Simulation summary

Calculations on Al<sub>Zn</sub>–V<sub>Zn</sub> in wurtzite ZnO (P6<sub>3</sub>mc) (charge 0, spin 1/2, about C1 symmetry, nucleus: Zn with 4 O at 1.93 to 2.01 Å, 2.01 Å from the atom with the most spin) with DD-PBE0 on HSE06 geometries (remark: the isotropic part lacks core polarization) yield an a<sub>iso</sub>(⁶⁷Zn) of -17.3 MHz and a ⁶⁷Zn dipolar hyperfine coupling T (A∥ = a<sub>iso</sub> + 2T) of 2.23 MHz. With HSE06, we obtain for Sn<sub>In</sub>–V<sub>Zn</sub> in ZnGaInO<sub>4</sub> (P2/m) (Ga and Zn ordered in rows, charge 0, spin 1/2, on the In site with 6 O at a mean 2.19 Å, about C1 symmetry, nucleus: Zn with 4 O at 1.97 to 1.99 Å, 1.99 Å from the atom with the most spin) (remark: this charge is never the stable one; the isotropic part lacks core polarization) an a<sub>iso</sub>(⁶⁷Zn) of -15.7 MHz and a ⁶⁷Zn dipolar hyperfine coupling T (A∥ = a<sub>iso</sub> + 2T) of -1.13 MHz.